DFT results

With HSE06+BSE, we obtain for trigonal O6SSnSr (P312) a binding energy of the lowest direct exciton of 0.858 eV and a refractive index at 589 nm with excitons of 1.855. Calculations on monoclinic Mg2Se2SnTe2 (P2) (at 6 GPa) with PET-OMat-S (machine-learned potential) yield a volume of 27 Å³/atom. With HSE06, we obtain for trigonal GeSi4Sn (P3m1) (+1.6% uniaxial strain along [0001], other dimensions held) an energy relative to the unstrained cell of 3.131 meV/atom and a uniaxial stress, positive in tension of 2.725 GPa. With PBEsol, we obtain for monoclinic AcCs2LaS3Te (Pm) a static permittivity of 14. Calculations on NbNiSn (F-43m) with PBEsol yield an elastic Debye temperature of 367.2 K. Calculations on tetragonal Ca2LaY (P4mm) with r²SCAN yield an energy of formation of 0.0 eV/atom. With r²SCAN, we obtain for chalcopyrite zinc germanium phosphide (I-42d) a lowest optical phonon at the zone centre (negative if imaginary) of 101.6 cm⁻¹, a mean electronic relative permittivity of 10.55 and a long-wavelength refractive index (mean over directions) of 3.248. In the lab, it shows an electronic permittivity of 10.07 (chalcopyrite) and a refractive index of 3.09 (chalcopyrite). Calculations on TiPt2Se5Te (Cm) (at 3 GPa) with BEEF-vdW yield a volume of 23 Å³/atom. Calculations on V4MoAl (P4/mmm) with LAK yield a density of states within about 0.2 eV of the Fermi level of 0.773 states/eV per atom. With HSE06, we obtain for rhombohedral ordered IrPTe0.75S0.25 (R3) (+3% biaxial strain in the (0001) plane) (remark: without LO-TO splitting) a top optical phonon of 399 cm-1. With RPA@PBEsol, we obtain for NiAs-type chromium monotelluride (remark: doubtful: it includes the strain energy of another functional's geometry) an energy of formation of -0.2 eV/atom. Calculations on trigonal CdPb2S2Se (P-3m1) (at 2 GPa) with r²SCAN yield a lattice constant a of 4.105 Å, a lattice constant c of 10.09 Å, a density of 7.559 g/cm³, a mean distance to the nearest neighbour of 2.868 Å, a shortest distance from Cd to its first shell of neighbours of 2.766 Å and a longest distance from Cd to its first shell of neighbours of 2.766 Å. Calculations on tetragonal LaSiTi (P4/nmm) with LAK yield a volume of 24 Å³/atom. With LDA, we obtain for orthorhombic Ag3Si (Cmmm) a density of states within about 0.2 eV of the Fermi level of 0.305 states/eV per atom. Calculations on trigonal CsI3K2 (P-3m1) with HSE06 yield a lowest optical phonon at the zone centre (negative if imaginary) of 35.13 cm⁻¹. With SCAN+rVV10, we obtain for trigonal Cu2LaP2 (P-3m1) a density of states within about 0.2 eV of the Fermi level of 0.558 states/eV per atom. Calculations on tetragonal AgAl5Pd4 (P4/mmm) with r²SCAN yield a volume of 15 Å³/atom. With PBEsol, we obtain for rhombohedral AsBaBiCaO6 (R3) a mean electron mass of 0.44 m_e. With r²SCAN, we obtain for tetragonal LaN2STa (P4mm) a volume of 18 Å³/atom. Calculations on tetragonal ordered Pt2Ge0.5Si0.5 (P4/mmm) with PET-OMat-S (machine-learned potential) yield a shear modulus (Hill average) of 56.26 GPa, a Young's modulus (Hill average) of 153.0 GPa, an elastic constant C11 of 253.9 GPa, an elastic constant C12 of 193.1 GPa, an elastic constant C13 of 136.9 GPa and an elastic constant C33 of 219.3 GPa. With SevenNet-0 (machine-learned potential), we obtain for orthorhombic NiRhSr (Imma) an energy of formation of -0.1 eV/atom. With HSE06, we obtain for rhombohedral Co3PtSc2 (R-3m) a volume of 15 Å³/atom. With HSE06, we obtain for Zn3Mg2STe4 (R3m) a volume of 29 Å³/atom. Calculations on K2SO4 (I4/mmm) with HISS yield a calculated band gap of 2.6 eV.